First-principles data

At the r2SCAN+rVV10 level, Ac1 K1 S2 (space group #227) shows a density of 4.49 g/cm³, an energy above competing phases of -75 meV/atom and a cohesive energy of 4.92 eV/atom. According to HSE06, Al1 Ga1 Ge1 N4 Zn1 (space group #82) has a calculated least direct gap of 3.55 eV, a density of 5.45 g/cm³ and an energy above competing phases of 19 meV/atom. At the HSEsol level, RhSiTe (space group Pbca) shows a calculated least direct gap of 0.81 eV, a calculated band gap with spin-orbit coupling of 0.64 eV, a density of 7.86 g/cm³ and an energy above competing phases of -37 meV/atom. At the DD-RSH-CAM with spin-orbit coupling level, ZnHfN2 (space group P3m1) shows a calculated excess of the least direct gap over the band gap by DD-RSH-CAM of 0.27 eV. According to Meep, on r2SCAN, Tm2BiO2 (space group I4/mmm) has a wire-grid extinction ratio at 365 nm of 9.9 dB and a wire-grid transmittance at 365 nm of 80 %. At the r2SCAN level, Bi1 S1 Sc2 (space group #166) shows a magnetic moment of 0.00 μB/atom. At the Boltzmann equation in r2SCAN+rVV10 level, Be5Te4Se (space group I-4) (temperature: 300) shows a mean lattice thermal conductivity in r2SCAN with dispersion forces at 300 K of 40.5 W/(m K), a lattice thermal conductivity in its worst direction at 300 K by the Boltzmann equation in r2SCAN of 40.34 W/(m K), a ratio of the best direction's lattice thermal conductivity to the worst's at 300 K by the Boltzmann equation in r2SCAN of 1.01, a mean width of the phonons, as a share of their frequency, at 300 K by the Boltzmann equation in r2SCAN of 0.24 % and a share of the lattice thermal conductivity that is tunnelling between modes at 300 K by the Boltzmann equation in r2SCAN of 0.24 %. According to r2SCAN, Ti2NbC2N (space group P-3m1) has a volume of 10.3 Å³/atom. At the r2SCAN level, B4 Ho1 Ru2 Y1 (space group #26) shows a spread of the superconducting gap over the Fermi surface in r2SCAN of 47 %, a coherence length without defects in r2SCAN of 5 nm, a London penetration depth without defects in r2SCAN of 138 nm, a product of λ and the phonons' mean square energy in r2SCAN of 1587 meV², a logarithmic mean energy of the phonons that couple in r2SCAN of 25.1 meV and a thermodynamic critical field at 0 K of 372 mT. At the HSE06+D3 level, Ga3 Se7 W2 (space group #174) shows a magnetic moment of 0.00 μB/atom. At the r2SCAN, at 300 K with vibrations level, Hf1 O6 Ta3 (space group #148) shows a volume at 300 K with vibrations by r2SCAN of 13.98 Å³ per atom. At the optB86b-vdW level, Po1 Se3 (space group #63) shows a magnetic moment of 0.00 μB/atom.